Calculated properties

An O atom (bonded to 2 In and 2 Zn; 3.07 Å from the defect) at interstitial H (charge +1; as a hydroxyl; nearest metals Zn at 2.4 Å, Ga at 2.6 Å, Zn at 2.6 Å, Zn at 2.7 Å and In at 2.8 Å) in a-In–Ga–Zn–O with cation ratio In:Ga:Zn = 5:1:6 was studied in HSE06 on r²SCAN geometries (remark: such values missed their lab check; a learned potential made the glass), where its C_Q(¹⁷O) equals 3.21 MHz.

Within DFT-r2SCAN, an O atom (bonded to 3 Ga; 3.20 Å from the defect) at an O vacancy with one H 3.0 Å away (charge -1; as H on metal; the missing O was bonded to 3 Ga; the metals nearest to the vacant site are Ga at 1.4 Å, Ga at 1.7 Å, Ga at 2.2 Å, Ga at 3.5 Å and Ga at 3.5 Å) in amorphous In-Ga-O with In:Ga = 1:5 (remark: such values missed their lab check; a learned potential made the glass; metals trap two of the electrons, and in HSE06 such forms are almost never as stable as charge +1; includes a lasting rearrangement of the glass) is found to have a C_Q(¹⁷O) of 4.32 MHz and a quadrupolar asymmetry parameter η$_{Q}$ of 0.77.

Within DFT-r2SCAN, an O atom (bonded to 3 In; 3.37 Å from the defect) at an O vacancy (charge 0; the missing O was bonded to 3 In; nearest metals In at 1.7 Å, In at 2.3 Å, In at 2.5 Å, In at 3.0 Å and In at 3.2 Å) in amorphous In-Zn-O with In:Zn = 2:1 (remark: such values missed their lab check; a learned potential made the glass; the structure isn't a minimum in HSE06) is found to have a C_Q(¹⁷O) of 5.52 MHz and a quadrupolar asymmetry parameter η$_{Q}$ of 0.55.

Within LAK on r²SCAN geometries, an O atom (bonded to 1 In and 2 Ga; 3.51 Å from the defect) at an O vacancy holding one H (charge +1; as H on metal; the missing O was bonded to 3 In and 1 Ga; nearest metals In at 2.5 Å, In at 2.5 Å, In at 2.7 Å, Ga at 2.7 Å and In at 3.0 Å) in amorphous In-Ga-O with In:Ga = 1:1 (remark: such values missed their lab check; a learned potential made the glass; includes a lasting rearrangement of the glass) is found to have a C_Q(¹⁷O) of 5.34 MHz.

An O atom (bonded to 1 In, 1 Ga and 2 Zn at 1.87 to 2.22 Å) in a-In–Ga–Zn–O with cation ratio In:Ga:Zn = 2:1:1 (undefected host, quenched structure no. 8) was studied in r²SCAN with semicore states (remark: such values missed their lab check; a learned potential made the glass; the sign means little, as η is near 1), where its C_Q(¹⁷O) equals -3.13 MHz.

An O atom (bonded to 1 Ga and 3 Zn; 2.52 Å from the defect) at an O vacancy (charge +2; the missing O was bonded to 1 Ga and 3 Zn; nearest metals Ga at 2.1 Å, Zn at 2.2 Å, Zn at 2.3 Å, Zn at 2.4 Å and Zn at 3.7 Å) in amorphous Ga-Zn-O with Ga:Zn = 1:1 was studied in HSE06 on r²SCAN geometries (remark: such values missed their lab check; a learned potential made the glass), where its C_Q(¹⁷O) equals 2.22 MHz.

An O atom (bonded to 1 In and 2 Ga; 3.53 Å from the defect) at an O vacancy holding one H (charge -1; as H on metal; the missing O was bonded to 1 In, 1 Ga and 2 Zn; nearest metals Zn at 1.9 Å, Zn at 2.0 Å, Ga at 2.0 Å, In at 2.2 Å and Zn at 2.8 Å) in amorphous In-Ga-Zn oxide (In:Ga:Zn = 1:3:6) was studied in LAK on r²SCAN geometries (remark: such values missed their lab check; a learned potential made the glass; it may ionize in a larger cell; metals trap two of the electrons, and in HSE06 such forms are almost never as stable as charge +1), where its C_Q(¹⁷O) equals 3.96 MHz.

An O atom (bonded to 4 Zn; 3.23 Å from the defect) at an O vacancy (charge 0; the missing O was bonded to 1 Ga and 3 Zn; nearest metals Ga at 1.5 Å, Zn at 1.6 Å, Zn at 2.7 Å, Zn at 2.8 Å and Zn at 3.1 Å) in amorphous Ga-Zn-O with Ga:Zn = 1:5 was studied in LAK on r²SCAN geometries (remark: such values missed their lab check; a learned potential made the glass), where its C_Q(¹⁷O) equals -1.73 MHz.

An O atom (neighbours Zn at 1.88 Å (which has 4 O), Zn at 1.93 Å (3 O), In at 2.03 Å (5 O); 2.92 Å from the defect) at an O vacancy holding one H (charge -1; as H on metal; the missing O was bonded to 2 In and 2 Zn; nearest metals In at 2.0 Å, Zn at 2.0 Å, In at 2.1 Å, Zn at 2.3 Å and Ga at 3.4 Å) in a-In–Ga–Zn–O with cation ratio In:Ga:Zn = 2:1:2 was studied in LAK on r²SCAN geometries (remark: such values missed their lab check; a learned potential made the glass; it may ionize in a larger cell; metals trap two of the electrons, and in HSE06 such forms are almost never as stable as charge +1), where its C_Q(¹⁷O) equals 3.02 MHz and its quadrupolar asymmetry parameter η$_{Q}$ equals 0.69.

An O atom (bonded to 4 Zn; 3.26 Å from the defect) at an O vacancy holding one H (charge +1; as H on metal; the missing O was bonded to 4 Zn; nearest metals Zn at 1.9 Å, Zn at 1.9 Å, Zn at 2.1 Å, Zn at 2.6 Å and Zn at 3.2 Å) in amorphous In-Zn oxide (In:Zn = 1:5) was studied in LAK on r²SCAN geometries (remark: such values missed their lab check; a learned potential made the glass; the sign means little, as η is near 1), where its C_Q(¹⁷O) equals 2.56 MHz.

An O atom (bonded to 1 In and 2 Ga at 1.85 to 2.14 Å) in amorphous In-Ga-Zn oxide (In:Ga:Zn = 2:3:1) (defect-free, quenched sample 5) was studied in LAK on r²SCAN geometries (remark: such values missed their lab check; a learned potential made the glass), where its C_Q(¹⁷O) equals 4.10 MHz.

An O atom (bonded to 3 Ga; 2.83 Å from the defect) at an O vacancy holding one H (charge -1; as H on metal; the missing O was bonded to 2 Ga and 1 Zn; nearest metals Ga at 1.5 Å, Ga at 1.7 Å, Zn at 2.3 Å, Ga at 3.2 Å and Ga at 3.3 Å) in a-In–Ga–Zn–O with cation ratio In:Ga:Zn = 1:3:2 was studied in DFT-r2SCAN (remark: such values missed their lab check; a learned potential made the glass; metals trap two of the electrons, and in HSE06 such forms are almost never as stable as charge +1), where its C_Q(¹⁷O) equals 5.71 MHz and its quadrupolar asymmetry parameter η$_{Q}$ equals 0.34.

Within HSE06 on r²SCAN geometries, an O atom (bonded to 2 In and 2 Ga; 3.89 Å from the defect) at interstitial H (charge -1; as H on metal; nearest metals In at 1.9 Å, In at 2.0 Å, Ga at 3.2 Å, Ga at 3.2 Å and In at 3.5 Å) in amorphous In-Ga-O with In:Ga = 1:2 (remark: such values missed their lab check; a learned potential made the glass; usually not the lowest form at this charge; includes a lasting rearrangement of the glass) is found to have a C_Q(¹⁷O) of -3.00 MHz.

Within HSE06 on r²SCAN geometries, an O atom (bonded to 3 In and 1 Zn; 3.49 Å from the defect) at interstitial H (charge +1; as a hydroxyl; nearest metals In at 2.6 Å, Zn at 2.7 Å, In at 2.8 Å, Zn at 2.9 Å and In at 3.0 Å) in a-In–Ga–Zn–O with cation ratio In:Ga:Zn = 1:2:1 (remark: such values missed their lab check; a learned potential made the glass) is found to have a C_Q(¹⁷O) of 4.25 MHz.

Within DFT-r2SCAN, an O atom (bonded to 3 In and 1 Zn; 2.64 Å from the defect) at an O vacancy holding one H (charge +1; as H on metal; the missing O was bonded to 2 In and 2 Zn; nearest metals Zn at 1.7 Å, Zn at 1.8 Å, In at 2.5 Å, In at 2.7 Å and Zn at 3.6 Å) in a-In–Ga–Zn–O with cation ratio In:Ga:Zn = 3:1:1 (remark: such values missed their lab check; a learned potential made the glass) is found to have a C_Q(¹⁷O) of 1.61 MHz and a quadrupolar asymmetry parameter η$_{Q}$ of 0.72.

An O atom (bonded to 2 In and 1 Ga; 3.52 Å from the defect) at interstitial H (charge -1; as a hydroxyl; nearest metals Ga at 2.5 Å, Ga at 2.6 Å, In at 2.8 Å, Ga at 2.8 Å and Ga at 3.6 Å) in a-In–Ga–Zn–O with cation ratio In:Ga:Zn = 1:4:1 was studied in DFT-r2SCAN (remark: such values missed their lab check; a learned potential made the glass; metals trap two of the electrons, and in HSE06 such forms are almost never as stable as charge +1), where its C_Q(¹⁷O) equals 4.86 MHz and its quadrupolar asymmetry parameter η$_{Q}$ equals 0.63.

Within r²SCAN with semicore states, an O atom (bonded to 2 Ga and 1 Zn at 1.85 to 1.93 Å) in amorphous Ga-Zn-O with Ga:Zn = 2:1 (undefected host, quenched structure no. 8) (remark: such values missed their lab check; a learned potential made the glass) is found to have a C_Q(¹⁷O) of 5.38 MHz.

An O atom (bonded to 3 Ga; 3.53 Å from the defect) at interstitial H (charge -1; as H on metal; nearest metals Ga at 1.6 Å, Ga at 2.8 Å, Ga at 2.9 Å, Ga at 3.0 Å and Ga at 3.2 Å) in amorphous form of Ga$_{2}$O$_{3}$ was studied in LAK on r²SCAN geometries (remark: such values missed their lab check; a learned potential made the glass; usually not the lowest form at this charge), where its C_Q(¹⁷O) equals 6.20 MHz.

An O atom (bonded to 1 Ga and 2 Zn at 1.80 to 1.96 Å) in amorphous Ga-Zn-O with Ga:Zn = 1:2 (undefected host, quenched structure no. 3) was studied in LAK on r²SCAN geometries (remark: such values missed their lab check; a learned potential made the glass), where its C_Q(¹⁷O) equals 4.35 MHz.

An O atom (bonded to 2 Ga and 1 Zn at 1.82 to 2.08 Å) in amorphous Ga-Zn-O with Ga:Zn = 5:1 (undefected host, quenched structure no. 7) was studied in LAK on r²SCAN geometries (remark: such values missed their lab check; a learned potential made the glass), where its C_Q(¹⁷O) equals 5.52 MHz.

Within HSE06 on r²SCAN geometries, an O atom (bonded to 1 In and 3 Zn; 3.93 Å from the defect) at an O vacancy (charge +2; the missing O was bonded to 2 In and 2 Zn; nearest metals Zn at 2.2 Å, In at 2.5 Å, In at 2.6 Å, Zn at 2.7 Å and Zn at 3.1 Å) in amorphous In-Zn oxide (In:Zn = 1:2) (remark: such values missed their lab check; a learned potential made the glass) is found to have a C_Q(¹⁷O) of 2.99 MHz.

An O atom (bonded to 2 In and 1 Zn; 3.94 Å from the defect) at an O vacancy (charge +2; the missing O was bonded to 4 Zn; nearest metals Zn at 2.3 Å, Zn at 2.4 Å, Zn at 2.4 Å, Zn at 3.3 Å and Zn at 3.4 Å) in amorphous form of InGaZnO$_{4}$ was studied in LAK on r²SCAN geometries (remark: such values missed their lab check; a learned potential made the glass), where its C_Q(¹⁷O) equals 2.24 MHz.

Within HSE06 on r²SCAN geometries, an O atom (bonded to 3 In and 1 Ga; 2.59 Å from the defect) at interstitial H (charge +1; as a hydroxyl; nearest metals In at 2.5 Å, In at 2.5 Å, In at 2.6 Å, In at 2.9 Å and Ga at 3.0 Å) in amorphous In-Ga-O with In:Ga = 2:1 (remark: such values missed their lab check; a learned potential made the glass) is found to have a C_Q(¹⁷O) of 3.57 MHz.

An O atom (bonded to 2 In, 1 Ga and 1 Zn; to 1 In, 1 Ga and 1 Zn without the defect; 3.75 Å from the defect) at an O vacancy holding one H (charge +1; as H on metal; the missing O was bonded to 1 Ga and 2 Zn; nearest metals Ga at 1.8 Å, Zn at 1.9 Å, Zn at 2.1 Å, Zn at 2.9 Å and Ga at 3.3 Å) in a-In–Ga–Zn–O with cation ratio In:Ga:Zn = 2:1:3 was studied in DFT-r2SCAN (remark: such values missed their lab check; a learned potential made the glass), where its C_Q(¹⁷O) equals 3.38 MHz and its quadrupolar asymmetry parameter η$_{Q}$ equals 0.34.